{"compound": "SiH3/RuAl(110), clean surface", "system": "not dissociated, surface concentration 1.00E14 cm-2", "method": "rev-vdW-DF2", "remark": "the same calculation in r2SCAN+rVV10 missed its lab check; partly dissociated, with a bond stretched by over 18%; at best metastable, as a reacted form is lower in r2SCAN+rVV10", "adsorbate binding energy Eb (more negative = stronger binding) [eV]": -2.89}
{"compound": "cyclic C(CH3)CH2CH2CH2CH2CH adsorbed on the Mo(110) surface", "method": "r²SCAN+rVV10//rev-vdW-DF2", "remark": "the same calculation in rev-vdW-DF2 missed its lab check", "adsorption energy ΔE_ads (exothermic negative) [eV]": -1.78, "formation energy with CH4(g) and H2(g) as reference states [eV]": 4.67}